Computed values

Within r2SCAN, Ba13Nb14O42 (P-1) is found to have a D(E_F) of 0.24 per eV per atom.
Within r2SCAN, NaLi2MnH6 (R3) is found to have a magnetization of 0.26 T.